DFT results

monoclinic In2SeS2 in Cc by DFT (r2SCAN) -> density 4.51 g/cm³, energy above competing phases 25 meV/atom, cohesive energy 3.36 eV/atom
monoclinic BiSc3S6 in C2/c by r²SCAN+rVV10 -> formation energy -1.7 eV/atom
hexagonal ScMg5 in P-62m by DFT (r2SCAN) -> density 2.01 g/cm³, cohesive energy 2.08 eV/atom, states at Fermi level 0.589 per eV per atom
tetragonal Ag2CdSnTe4 in I-42m by r²SCAN+rVV10 -> bulk modulus 44 GPa
monoclinic Sc2Ti2O7 in C2/m, (111) facet by band alignment in G0W0 (on r²SCAN's bands) (remark: about 0.9 eV more on a face of like energy) -> ionisation energy by G0W0 8.05 eV, electron affinity by G0W0 at the most stable face 2.07 eV
Cu3FeS4 in P3m1, (01-11) surface, slab: large by RPBE -> adsorption energy of O by RPBE 1.59 eV
monoclinic Mg3WO6 in P21/c by a fit to the RPA's screening (on r²SCAN's bands) -> inverse range of the screening 1.41 Å⁻¹
tetragonal Sr16IrV7O32 in P4/mmm by r²SCAN+U -> largest atomic moment 0.79 μB, magnetisation 0.03 T, lead of parallel spins over the best other order -8 meV per magnetic atom